Calculated properties

crystal, symmetry, case, theory, remark, result
amorphous indium-gallium oxide (2:1 In:Ga), -, "O atom (bonded to 2 In and 1 Ga; 2.99 Å from the defect) at interstitial H (charge -1; as a hydroxyl; nearest metals Ga at 2.6 Å, In at 2.7 Å, In at 2.7 Å, In at 2.8 Å and Ga at 3.0 Å)", r²SCAN, "such values missed their lab check; a learned potential made the glass; it may ionize in a larger cell; metals trap two of the electrons, and in HSE06 such forms are almost never as stable as charge +1", C_Q (e²qQ/h) of ¹⁷O 3.20 MHz; EFG tensor asymmetry 0.43
wurtzite beryllia, P63mc, "Pd hopping between interstitial positions, path: the lowest for long-range travel within one plane, charge 0", PBEsol, not checked against measurements, "migration energy ΔE_m 0.62 eV; migration volume (positive if pressure raises the barrier) 1.7 Å^3; ∂E_m/∂ε_biax in the (001) plane, tensile strain positive -19 meV/%; lower limit over orientations of the slope of hopping barrier versus tensile strain, uniaxial loading along [100] -42 meV/%; highest change in migration barrier per unit tensile strain over all orientations, uniaxial stress along [100] 46 meV/%"
low-cristobalite SiO2(101) carrying 4.9 single silanol (≡Si–OH) sites per nm², -, "etch step (*O)SiF3 + FNO(g) → *ONO + SiF4(g) (FNO breaking the last Si-O back bond; once the site has reacted with 2 HF), in-plane cell area of 1.63 nm²", RPBE//r2SCAN+rVV10, not checked against measurements, ΔE_ads prior to reaction (< 0 when bound) -0.07 eV; reaction energy from separated reactants to separated products -0.21 eV; reaction energy from separated reactants to adsorbed products 0.12 eV; desorption energy of the gas-phase product -0.33 eV
monoclinic hafnium dioxide, P21/c, "Sn–C defect pair (SnHf–CO), at the O site with 3 Hf neighbors (average distance 2.08 Å), spin moment 1 μB in the +3 charge state and 0 μB in the +2 charge state", DD-r2SCAN, it has rearranged away from the named sites; one charge is never the lowest (negative U), mass-weighted displacement ΔQ between charge states +3 and +2 2.57 amu^½ Å; largest single-atom relaxation between charge states +3 and +2 0.28 Å
diamond (carbon), -, "H–S defect pair (H_i–S_C), net spin moment: 1 μB for charge 0, 0 μB for charge -1", HISS, such values missed their lab check, "vertical optical ionization energy, electron to the conduction band, initial charge state -1 0.49 eV; vertical emission energy for radiative capture of a hole by the defect in charge state -1 5.53 eV"
Sb adatom at a close-packed V(110) step, -, -, r2SCAN+rVV10, -, "energy change for attachment to the step from the lower terrace, relative to the terrace site -0.560 eV"
gas-phase protolysis Ru(Me-amd)2(CO)2 + H2O2 → Ru(Me-amd)(OOH)(CO)2 + HMe-amd, -, "HMe-amd: N,N'-dimethylacetamidine, Me-amd: N,N'-dimethylacetamidinate", PW6B95-D3(BJ)//ωB97X-D3(BJ), the same calculation in ωB97M-V missed its lab check on activation energies; the saddle lies below the separated products, activation enthalpy at 298 K relative to the separated reactants on the singlet surface 26.0 kJ/mol
amorphous InGaZnO4 of low density (5.24 g/cm³), -, "O atom (bonded to 1 In, 1 Ga and 2 Zn; 2.95 Å from the defect) at an O vacancy (charge +2; the missing O was bonded to 1 In, 1 Ga and 1 Zn; nearest metals Ga at 2.4 Å, In at 2.5 Å, Zn at 2.6 Å, Ga at 2.8 Å and Zn at 3.3 Å)", LAK on r2SCAN geometries, such values missed their lab check; a learned potential made the glass, C_Q (e²qQ/h) of ¹⁷O 2.88 MHz
zircon (ZrSiO4), -, "Y–Al defect pair (YZr–AlSi), charge -1, spin 1/2, about Cs symmetry, nucleus: Si with 4 O at 1.62 to 1.63 Å, 3.41 Å from the atom with the most spin", PBEsol on HSE06 geometries, the isotropic part lacks core polarization, ²⁹Si Fermi contact term 2.48 MHz; ²⁹Si dipolar hyperfine coupling T (A∥ = a_iso + 2T) -0.20 MHz
the reaction Mo((CH3)3CN)2(N(CH3)2)2* + O* → Mo(CH3C(CH2)(CH3)N)((CH3)3CN)(N(CH3)2)2* + OH* on Mo(321) precovered with 7.8 O per nm², -, 1.67 nm² cell, r2SCAN+rVV10//rev-vdW-DF2, "the same calculation in rev-vdW-DF2 missed its lab check on clean surfaces' barriers; the layer rearranges into a higher form than its reference, and a lower one may exist; it may split as it lands", barrier height from the separately adsorbed reactants 1.40 eV
"(NH2 + H)/GaN(10-10) at full coverage (one NH2 atop each surface Ga, one H atop each surface N)", -, "gain peak (mostly the N-H stretch of weakly hydrogen-bonded NH bonded to three Ga) in the infrared difference spectrum (after less before, reacting groups only, field normal to the surface, 20 cm-1 line width) of the step N-H* + HfCl4 → N-HfCl3* + HCl, simulation cell of 1.0 nm²", r2SCAN+rVV10, the product may have lower forms, vibrational frequency in the harmonic approximation 3352 cm^-1
"antipolar o-ZrO2 (210) film (Pbca, freestanding, 8 cation layers thick)", -, "reference cell for hkl: 10.1 × 5.3 × 5.1 Å, adsorbate loading per face: 6 H2O per 74 Å²", one-shot HSE06 on r2SCAN+rVV10 orbitals and geometries, this method missed its lab check; sensitive to the arrangement of H; the k-mesh can miss a band edge, ionization energy from the bulk VBM averaged over both surfaces 7.17 eV
"initially bare Cu(100), after adsorbing 3.9 F per nm²", -, "removal of one surface atom as Cu(g), 1.01 nm² cell", rev-vdW-DF2//r2SCAN+rVV10, not checked against measurements; an upper bound, "ΔE_removal at the most favorable site found, with any ligands drawn from the surface 3.67 eV"
wurtzite AlN, P63mc, "Be on Al's site next to interstitial H, charge 0, atom: Be with 3 N at 1.72 Å and 3 Al at 2.59 Å, part of the defect", r2SCAN ΔSCF, "such values missed their lab check, which had only other elements; functionals differ on Be's initial-state shifts", initial-state Be 1s binding-energy shift with respect to the Be_Al defect with charge -1 0.65 eV; Be 1s XPS shift due to final-state effects (referenced to beryllium substituting for aluminum in the -1 charge state) 0.20 eV
cleavage of the Zr–O bond by aqueous HF2⁻ in the Zr(OH)3-OZr(OH)3 cluster model of ZrO2, -, "pathway other than the lowest located, new ligand first coordinates at the metal center, 2 additional waters treated explicitly, 1 molar etchant", ωB97M-V/C-PCM//B3LYP-D4, "this method missed its lab check; the metal has fewer neighbors than in many solids, so may react far more easily than its film; the metal may hold too few waters; ωB97M-V's barriers on metals are below measured ones; forms with a further bridge, which can be much lower, were left out", largest free energy barrier at 25 °C measured from the reactants or any preceding minimum 76.7 kJ/mol
a free-standing (001) film of 6 cation layers cut from monoclinic (P21/c) ZrO2, -, "2×1 cell, bare, doped with 2 Y for Zr and 1 O vacancy per 54 Å² cell, dopants in the middle layers", PBEsol on r2SCAN+rVV10 geometries, not checked against measurements; the doped film is only metastable, "E_sol vs. Y2O3 (bixbyite, consumed) and ZrO2 (monoclinic, released) 0.430 eV per Y; magnitude of the dopant-induced change in the vacuum potential step across the slab 0.05 eV"
heavily doped ZnTe (F-43m) with 3.12% substitution of Te by As ([As] = 5.6×10²⁰ cm⁻³), -, "ordered doping with neutral centers, lattice parameters constrained to undoped r2SCAN+rVV10 values, excluding spin-orbit coupling", r²SCAN, not checked against measurements, "doping-induced valence band edge shift (aligned at the host cores) 0.070 eV; spectral weight retained by the valence band edge 97 %; arsenic character of the valence band edge 3.9 %; change in CBM energy due to doping, with the host atom cores as reference 0.014 eV; spectral weight retained by the conduction band edge 99 %; As contribution to the conduction band minimum 1.8 %"
amorphous gallium-zinc oxide (1:2 Ga:Zn), -, "Ga atom (bonded to 4 O; 3.44 Å from the defect) at interstitial H (charge -1; as a hydroxyl; nearest metals Zn at 2.4 Å, Zn at 2.5 Å, Zn at 2.6 Å, Zn at 2.6 Å and Ga at 3.2 Å)", r²SCAN, "not checked against measurements; a learned potential made the glass; metals trap two of the electrons, and in HSE06 such forms are almost never as stable as charge +1; includes a lasting rearrangement of the glass; without the cell's charged background, about 0.2 eV higher per unit of positive charge; with the core hole its sign may differ", "ΔE_B(Ga 1s, initial state) with respect to the pristine-film Ga average -0.18 eV; defect-induced initial-state shift in the Ga 1s binding energy of the same atom -0.30 eV"
amorphous GeS2 network, -, "reaction S-S + NH3 → S-NH2 + H-S of one molecule with one S-S bond, at one 2.05 Å bond picked for a low transition state and for a low product, with the attacked S bonded to 1 S and 1 Ge, and the leaving S to 1 S and 1 Ge at an angle of 104° to the bond", rev-vdW-DF2 on r2SCAN+rVV10 geometries, the same calculation in r2SCAN+rVV10 missed its lab check on reaction energies; a learned potential made the glass; other bonds change too, "energy of reaction from the separated gas molecule and glass, negative when energetically favored -0.31 eV"
polar o-Hf0.5Zr0.5O2 with 12.5% of the cations replaced by Sc and 3.12% of the O sites left vacant as compensation, -, "(001) film, -2% biaxial strain, Hf14Zr14Sc4O62 SQS cell, homogeneous polarization switching with polar and spacer layers interchanged", r²SCAN, the same calculation in r2SCAN+rVV10 missed its lab check; the polar phase is strongly distorted; real films switch at far lower fields, "E_c,int from the path's maximum slope, forward direction 8.7 MV/cm; E_c,int from the path's maximum slope, backward direction 3.2 MV/cm"
osmium at the coincidence-lattice interface of copper (111) with the (0001) face of β-phase Si3N4, -, "substituting on the most compressed Cu site, one solute atom per 0.50 nm², matched at 9:1 surface cells, rotated by 0°, Si3N4 strained by -0.3% and -0.3%", r²SCAN, "not checked against measurements; an idealized interface, with no sites tried inside the Si3N4", "ΔE_seg (bulk Cu substitutional reference, negative = exothermic segregation) -0.05 eV"
beta-gallia, -, "Li–Zn defect pair (Li_i–Zn_Ga), charge +2, spin 1, on the Ga site with 4 O at a mean 1.84 Å, about Cs symmetry, nucleus: Ga with 4 O at 1.82 to 1.89 Å, 1.89 Å from the atom with the most spin, mean of 2 alike", DD-PBE0 on HSE06 geometries, -, e²qQ/h for ⁶⁹Ga 25.4 MHz; Voronoi spin population of the atom -0.006 electrons
"C54 TiSi2(001)/TaN(0001) (WC type, Ta-terminated) coincidence interface with Sb at a substitutional Si site", -, "substituting on the most compressed Si site, one solute atom per 1.38 nm², matched at 7:19 surface cells, rotated by 4.2°, TaN strained by -1.2% and -1.8%, with a the shortest axis and c the longest", r²SCAN, "not checked against measurements; an idealized interface, with no sites tried inside the TaN; the host has moments that may be an artifact", "solute segregation energy, referenced to a substitutional site in bulk TiSi2 (negative values favour segregation) 0.27 eV"
θ-aluminium oxide, C2/m, "H–vacancy defect pair (H_i–V_Al), charge -1, spin 1/2, on the Al site with 4 O at a mean 1.77 Å, about Cs symmetry, nucleus: O with 4 Al at 1.80 to 2.02 Å, 2.61 Å from the atom with the most spin, mean of 2 alike", DD-PBE0 on HSE06 geometries, -, isotropic part of the ¹⁷O hyperfine tensor -7.82 MHz; anisotropic ¹⁷O hyperfine coupling constant b (A∥ = a + 2b) -5.20 MHz; ¹⁷O nuclear quadrupole coupling e²Qq/h -0.99 MHz; Voronoi spin population of the atom 0.026 electrons
the gas-phase dissociative electron attachment e⁻ + SeCl(NEt2) → Se(NEt2) + Cl⁻, -, -, r2SCAN-D4//ωB97X-D3(BJ), not checked against measurements, thermodynamic threshold (T = 0 K) -1.01 eV
Ag substituting for Cu at the (112)[1-10] symmetric tilt grain boundary in θ-CuAl2, -, "most stable site, one solute atom per 0.83 nm²", r²SCAN, -, shortest Ag-Al distance from the solute 2.50 Å; shortest Ag-Cu distance from the solute 2.60 Å; Voronoi volume of the Ag solute 15.2 Å^3
hydrogen interstitial (H_i) in the vicinity of the SiO2–4H-SiC(11-20) interface, -, "interface 1, site 6.8 Å inside 4H-SiC, bonding (1C, 1Si) at +1 and 4Si at -1", HISS, one site in one model; a metastable level in HSE06; its depth differs with its charge; the same calculation in HSE06 missed its lab check, defect level (0/-1) above E_V of 4H-SiC 1.53 eV
fluorinated bixbyite In2O3(111) at a bridging F coverage of 3.4 nm⁻², -, "surface In atom (bonded to 5 O, and to Cl of the adsorbate; 1.3 Å below the adsorbate-free surface's top heavy atom) beside reacted SiMe3Cl (split into C3H9FSi (with F from the slab, with no bond to the surface) and Cl (on In)), θ = 0.56 nm⁻²", r2SCAN+rVV10, other products may be lower, minimum In–O bond length 2.12 Å; length of the longest indium–oxygen bond 2.27 Å; bond length between surface In and adsorbate Cl 2.75 Å
NbBr5 adsorbed on I-precovered (5.2 nm⁻²) Si-terminated NbSi2(10-12), -, A = 1.53 nm², optB88-vdW//rev-vdW-DF2, the same calculation in rev-vdW-DF2 missed its lab check on clean surfaces; an adsorbed state may be short-lived, ΔE_ads (negative for stable adsorption) -1.07 eV
indium(III) phosphide, -, "vacancy–Se defect pair (VP–SeP), charge +1, spin 1/2, about C1 symmetry, nucleus: In with 3 P at 2.56 to 2.62 Å and 1 In at 3.29 Å, 4.1 Å from the atom with the most spin", HSE06, this charge is never the stable one, Voronoi spin population of the atom 0.191 electrons; site-projected net spin of s character (PAW sphere) 0.058 electrons; net p-electron spin within the atom's projector augmented-wave sphere 0.094 electrons; d-orbital spin population in the atom's PAW sphere 0.003 electrons
ordered Hf0.5Zr0.5O2, Pc, "Ti–Mg defect pair (TiHf–MgHf), polar orthorhombic phase, Hf and Zr in alternate (001) planes, charge -1, spin 1/2, about C1 symmetry, nucleus: O with 2 Zr at 2.04 to 2.15 Å and 1 Hf at 2.15 Å, 2.81 Å from the atom with the most spin", r2SCAN on HSE06 geometries, this charge is never the stable one; in a test radical the isotropic part was over 25% off the all-electron value, isotropic part of the ¹⁷O hyperfine tensor -5.94 MHz; anisotropic ¹⁷O hyperfine coupling constant b (A∥ = a + 2b) -4.79 MHz
non-polar orthorhombic (Pbcn) HfO2 with Sc on 6.25% of the cation sites and compensating vacancies on 1.56% of the O sites, -, "clamped to the polar phase's (001) plane at -1% biaxial strain, in its own lowest orientation, one quasi-random Hf30Sc2O63 cell", HSE06 on r2SCAN+rVV10 geometries, not checked against measurements, theoretical band gap (counting any defect levels) 5.4 eV